Simulation summary

We ran r2SCAN meta-GGA on RbCaF3 (space group Pm-3m) and found that its number of electrons in occupied 4p states per Rb atom is 6.0, its normalized first moment of the occupied Rb 4p projected density of states about the VBM is -7.09 eV, its number of electrons in occupied 2p states per F atom is 5.8 and its normalized first moment of the occupied F 2p projected density of states about the VBM is -0.68 eV. We ran r2SCAN+U on Ba2Cu2RhO6 (space group C2/m) and found that its dNN(Cu–O) is 1.84 Å, its dNN(Rh–O) is 1.96 Å and its dNN(Ba–O) is 2.66 Å. We ran r2SCAN meta-GGA on LaFeRhGe₂ (space group I4̄m2, No. 119) and found that its dNN(Fe–Ge) is 2.47 Å, its dNN(Rh–Ge) is 2.47 Å and its dNN(La–Ge) is 3.25 Å. When BaCO3 (space group Pmmn) is calculated with r2SCAN shifted to the HSE06 gap, the E_onset (direct absorption, α = 1/μm) is 6.77 eV, the computed blueshift of the absorption onset from the bandgap is 0.30 eV, the E_onset (direct absorption, α = 10/μm) is 7.22 eV, the α_dir(589 nm) is 0.00 per μm and the maximum theoretical PV efficiency for a 0.5-micrometer-thick absorber (direct absorption only) is 0.0 %.